Calculated properties

## YGaF6 in Fm-3m, (001) facet, thickness t = 12.2 Å
HISS results
electron affinity χ: 2.59 eV

## SrGeF, (11-20)-oriented slab, ~8 Å thick, indexed on the ordered crystal's axes, outermost Ge replaced by Pb
rMS-RPBEl results
electron affinity χ: 2.90 eV

## SrAu2SiSe4 in I222, (100) facet, thickness t = 9.8 Å
HSE06 results
electron affinity χ: 3.12 eV

## O′3-type Na3SbCo2O6, (010) facet, thickness t = 9.1 Å
r2SCAN results
electron affinity χ: 2.52 eV

## LiZrRhPb in F-43m, (110) facet, thickness t = 9.2 Å
HSE06 results
electron affinity χ: 2.91 eV

## GaBNP, V_Ga[0] in a sheet, periodic cell with 32 atoms
HISS results
remark: doubtful
electron affinity χ: 5.44 eV

## MgLa2HfO6, (11-20)-oriented slab, slab thickness of about 11 Å
PBEsol results
electron affinity χ: 2.04 eV

## Ca6SeTe5 in C2/m, (010) surface, 19.8 Å film
HISS results
electron affinity χ: 2.65 eV